DFT results

Within DFT-PBEsol, GeO₄Si (I4̄m2) is found to have a lowest optical-branch frequency at the BZ center (negative for an imaginary mode) of 256.8 cm-1.
A nanosheet of Br₂Cd (biaxial in-plane strain ε = +0.75%) was studied in PET-OMat-S (machine-learned potential), where its lowest optical-branch frequency at the BZ center (negative for an imaginary mode) equals 68.61 cm-1.
FeCoF4 (Cmmm) (-2.4% uniaxial strain along [010]) was studied in DFT-PBE (remark: doubtful), where its lowest optical-branch frequency at the BZ center (negative for an imaginary mode) equals 75.77 cm-1.
Within SevenNet-0 (machine-learned potential), InN₅Sc₄ (Immm) is found to have a lowest optical-branch frequency at the BZ center (negative for an imaginary mode) of 119.0 cm-1.
Within DFT-PBE, GaN₂Sb (R3m) is found to have a lowest optical-branch frequency at the BZ center (negative for an imaginary mode) of 59.33 cm-1.
Within DFT-PBEsol, BaCdFeH₆ (F4̄3m) is found to have a lowest optical-branch frequency at the BZ center (negative for an imaginary mode) of 32.60 cm-1 and an average high-frequency dielectric constant of 7.486.
Within PET-OMat-S (machine-learned potential), AgCu₃Ni₂ (Pm) is found to have a lowest optical-branch frequency at the BZ center (negative for an imaginary mode) of 80.03 cm-1.
Within PET-OMAD-S (machine-learned potential), AsGa (-4.5% uniaxial deformation along [111], cell otherwise fixed) is found to have a lowest optical-branch frequency at the BZ center (negative for an imaginary mode) of 268.8 cm-1.
Within SevenNet-0+D3(BJ) (machine-learned potential), BiNaO₆Zr₂ (P4/mmm) is found to have a lowest optical-branch frequency at the BZ center (negative for an imaginary mode) of -174.0 cm-1.
Within DFT-PBE, CuPt-ordered AsGa₂P (R3m) (uniaxially strained by +0.8% along [0001]) is found to have a lowest optical-branch frequency at the BZ center (negative for an imaginary mode) of 70.14 cm-1.
Within DFT-r2SCAN, CdNaSb (Pnma) (+1.6% (001) biaxial strain) is found to have a lowest optical-branch frequency at the BZ center (negative for an imaginary mode) of 37.23 cm-1.
Si₃Sn (P4̄m2) (in the GeSi₃ lattice) was studied in GFN1-xTB (tight binding), where its lowest optical-branch frequency at the BZ center (negative for an imaginary mode) equals 27.90 cm-1.
Au₂PPbSb (Amm2) was studied in SevenNet-0 (machine-learned potential), where its lowest optical-branch frequency at the BZ center (negative for an imaginary mode) equals -39.16 cm-1.
GeSi (Pmna) (strained +4.5% in shear between [100] and [010]) was studied in DFT-PBE, where its lowest optical-branch frequency at the BZ center (negative for an imaginary mode) equals 71.94 cm-1.
Within rVV10, ReSSe (R3m) is found to have a lowest optical-branch frequency at the BZ center (negative for an imaginary mode) of 155.9 cm-1.
AgCl₂Li (R3̄m) (uniaxially strained by +0.5% along [0001]) was studied in DFT-PBEsol, where its lowest optical-branch frequency at the BZ center (negative for an imaginary mode) equals 83.82 cm-1.
Within SevenNet-0 (machine-learned potential), CoNiCu (P3m1) is found to have a lowest optical-branch frequency at the BZ center (negative for an imaginary mode) of 81.84 cm-1.
Within PET-MAD-S 1.6 (machine-learned potential), HfN₄Zr₃ (P4/mmm) is found to have a lowest optical-branch frequency at the BZ center (negative for an imaginary mode) of 101.3 cm-1.
Within PBE+D3(BJ), PtS₂ (P3̄m1) (-1% (0001) biaxial strain) is found to have a lowest optical-branch frequency at the BZ center (negative for an imaginary mode) of 298.1 cm-1.
A nanosheet of Bi₂Te₃ (biaxial in-plane strain ε = +1.5%) was studied in DFT (LDA), where its lowest optical-branch frequency at the BZ center (negative for an imaginary mode) equals 40.47 cm-1.
Within DFT-PBEsol, Ga2AlN3 (I-4m2) (+3% shear strain between [100] and [001]) is found to have a lowest optical-branch frequency at the BZ center (negative for an imaginary mode) of 172.9 cm-1, an average high-frequency dielectric constant of 5.416 and a zero-frequency electronic refractive index (directional average) of 2.327.
Ge₂Si₂TaTi (F222) was studied in PET-OMat-S (machine-learned potential), where its lowest optical-branch frequency at the BZ center (negative for an imaginary mode) equals 126.4 cm-1.
AsIn₂P (P4̄m2) was studied in PET-OMAD-S (machine-learned potential), where its lowest optical-branch frequency at the BZ center (negative for an imaginary mode) equals 58.50 cm-1.
A nanosheet of HfS₂ (biaxial in-plane strain ε = +1.5%) was studied in SevenNet-0 (machine-learned potential), where its lowest optical-branch frequency at the BZ center (negative for an imaginary mode) equals 139.4 cm-1.